First-principles data

the aqueous cleavage of the In-As bond of In(OH)2(H2O)-AsH2 (a cluster model of InAs) by acid hydrolysis with H3O⁺, 6 further explicit waters, etchant at 1 mol/L, hydrolysis | ωB97M-V/SMD//B3LYP-D4 (remark: this method missed its lab check; the vibrations don't confirm a saddle; includes the metal's uptake of water; the metal may hold too few waters) | relative free energy of TS2 at 25 °C (In-As cleavage, separated reactants taken as zero): 1.7 kJ/mol
GaN(10-10), with one NH2 on each top Ga and one H on each top N, etch step *Ga + *NH + HF(g) + HF(g) → *Ga-F + *NH-H + HF(g) (HF splitting its H-F bond over Ga and NH, with a second HF as the proton's relay), 0.99 nm² cell | rev-vdW-DF2//r2SCAN+rVV10 (remark: not checked against measurements; a higher saddle may lie on the way; other bonds change too; the products lie above the transition state; the saddle covers only a later part of the step; the saddle may be that of another motion) | E_a from the start of the path: 0.04 eV | energy of the transition state with respect to the infinitely separated reactants: -1.95 eV | maximum energy increase from any state to any later state along the reaction path, counting desorption: 1.80 eV
Si2N2O (Cmc21), O on N's site, net spin 1 μB at charge 0 and 0 μB at charge -1, in a metastable form at charge -1 | DFT-HSE06 (remark: one charge is never the lowest (negative U)) | ΔQ (0/-1): 2.08 amu^½ Å | largest shift in atomic position between the relaxed 0 and -1 charge states: 0.32 Å
amorphous 4:1:1 indium-gallium-zinc oxide, O atom (neighbours In at 2.18 Å (which has 5 O), In at 2.26 Å (5 O), In at 2.31 Å (6 O), In at 2.35 Å (5 O); 2.15 Å from the defect) at an O vacancy (charge +2; the missing O was bonded to 2 In and 1 Zn; nearest metals Zn at 1.9 Å, In at 1.9 Å, In at 2.3 Å, In at 3.1 Å and In at 3.2 Å) | HSE06 on r2SCAN geometries (remark: such values missed their lab check; a learned potential made the glass) | C_Q(¹⁷O): 2.35 MHz | electric field gradient asymmetry parameter: 0.33
Co (Fm-3m), freestanding nanowire (growth direction [100], diameter 1 nm), 26 atoms per repeat | DFT-PBEsol | average relaxation-induced bond strain with respect to the ideal as-cut geometry: -1.6 % | greatest width of the nanowire between atomic centres: 9.0 Å
diamond (C), C–As defect pair (C_{i}–As_{C}), charge +2, C1 but nearly Cs symmetry, local vibrational mode: the 3rd highest of 3 found about its light atoms, mostly of atoms other than the defect's C | PBEsol at r2SCAN's lattice | harmonic frequency ω: 1439 1/cm
Ru2Al3 (I4/mmm), Na diffusing by the vacancy mechanism, on Al's site, paired with a vacancy of Al | PBEsol on r2SCAN geometries (remark: not checked against measurements; an upper bound; activation energies built on it missed their lab check) | migration barrier within the (001) plane: 1.24 eV | upper limit on the migration energy for diffusion in all three dimensions: 3.51 eV | E_saddle,max (solute hops) − E_min (solute–vacancy pair): 0.23 eV
WC (P-6m2), solute Sb atoms, rich limits set by the pure elements or spontaneous vacancies, ignoring other compounds | RPBE on r2SCAN geometries (remark: not checked against measurements) | activation energy for interstitial diffusion at equilibrium under W-rich conditions, referenced to the most stable site: 10.76 eV | activation energy for interstitial diffusion at equilibrium under C-rich conditions, referenced to the most stable site: 11.16 eV
pristine Rh(111), band of the symmetric Rh-F stretch of F bonded to three Rh (one mode per cell) at the reacting site before the step F* + H* → HF (earlier: HF dissociates at a bond to H), 1.0 nm² cell | DFT-PBEsol (remark: not checked against measurements) | infrared intensity per cell for polarization perpendicular to the surface: 6.8 km/mol
gaseous La(NH2)(NEtMe)2, name: amidobis(ethylmethylamido)lanthanum | ωB97M-V without VV10//ωB97X-D3(BJ) (remark: not checked against measurements) | α_iso (static, electronic): 23.3 Å³
amorphous oxide of In and Ga in the atomic ratio 1:5, O atom (bonded to 1 In and 2 Ga; 2.74 Å from the defect) at interstitial H (charge +1; as a hydroxyl; nearest metals Ga at 2.4 Å, In at 2.6 Å, Ga at 2.7 Å, Ga at 2.9 Å and Ga at 3.0 Å) | DFT-r2SCAN (remark: not checked against measurements; a learned potential made the glass; without the cell's charged background, about 0.2 eV higher per unit of positive charge; with the core hole its sign may differ) | initial-state chemical shift of the O 1s binding energy from its mean in the defect-free film: 0.63 eV | initial-state O 1s core-level shift (CLS) from the same atom's binding energy in the pristine structure: -0.02 eV
Mo3Al (Pm-3n), Ru diffusing by the vacancy mechanism, on Mo's site, paired with a vacancy of Mo | DFT-r2SCAN | Bader charge of Ru in the lowest-energy configuration: -1.50 e | magnetic moment of Ru in the lowest-energy state: 0 μ_B | relaxation volume Ω_rel of the lowest-energy state: -6.4 Å³ | shortest Ru-Mo distance in the lowest-energy state: 2.48 Å | shortest Ru-Al distance in the lowest-energy state: 2.70 Å
bixbyite In2O3, Co incorporated on the In sublattice, on the In site with 6 O neighbours at a mean 2.18 Å, net spin 1 μB at charge +1 and 2 μB at charge 0, in a metastable form at charge 0 | DFT-HSE06 (remark: a lower electronic state was found; from an extrapolated curve; such barriers missed their lab check, and real ones can be far lower) | electron capture barrier E_b (classical, CCD, initial charge state q = +1): 0.04 eV
an extra F atom in amorphous Ru72B28, mean over cells, no tunneling | PBEsol + harmonic transition-state theory on rescaled r2SCAN geometries and vibrations (remark: not checked against measurements; a most stable site has a host atom moved to another place, and a lower one may have been missed; a site's energy may be too low, if the glass itself settled; for H in metallic glasses such barriers are mostly above the measured ones; a learned potential made the glass; may be off by several orders of magnitude) | diffusion coefficient at 25 °C as log₁₀(D/(m²/s)): -41.2 | diffusion coefficient at 100 °C as log₁₀(D/(m²/s)): -34.3 | diffusion coefficient at 400 °C as log₁₀(D/(m²/s)): -22.1
the reaction CH3N* → CH3* + N* on Ni/Si-terminated NiSi(010) (axes b < a < c) | rev-vdW-DF2 (remark: this method missed its lab check) | activation energy from the adsorbed reactant: 1.70 eV
reaction Cu(dmap)2* + H* → Cu(dmap)* + Hdmap* on Al/Cu-terminated η2-CuAl(001) (axes b < c < a), Hdmap: 1-dimethylamino-2-propanol, dmap: 1-dimethylamino-2-propoxide | harmonic transition-state theory on rev-vdW-DF2 (remark: this method missed its lab check on barriers) | common logarithm of the rate constant of the forward reaction in s⁻¹ per site, at 200 °C and unit coverages: -4.7 | common logarithm of the rate constant of the forward reaction in s⁻¹ per site, at 300 °C and unit coverages: -1.3 | common logarithm of the rate constant of the forward reaction in s⁻¹ per site, at 400 °C and unit coverages: 1.1 | log₁₀(k_−1/s⁻¹), reverse step, per site with θ = 1 for each reacting adsorbate, T = 300 °C: 2.4